First-principles data

- fcc Ir (space group Fm-3m), +1.5% shear strain between [110] and [001]: GFN1-xTB (tight binding) E_strained − E_unstrained 1.434 meV atom⁻¹, tangential stress 1.827 GPa
- α-Ga4GeO8, +3% strain along [010], no Poisson relaxation: MACE-MPA-0 (machine-learned potential) E_strained − E_unstrained 10.06 meV atom⁻¹, axial stress under uniaxial loading (tensile positive) 9.274 GPa
- Ga4AlAs3Sb2 (space group #44), +0.75% equibiaxial strain in (100): SevenNet-0+D3(BJ) (machine-learned potential) E_strained − E_unstrained 0.834 meV atom⁻¹, avg. in-plane stress (+ = tension) 0.715 GPa
- ordered Ta0.1Nb0.9 (space group #123), (001) plane strained biaxially by +2%, remaining dimensions unchanged: GFN1-xTB (tight binding) E_strained − E_unstrained 12.00 meV atom⁻¹, avg. in-plane stress (+ = tension) 4.207 GPa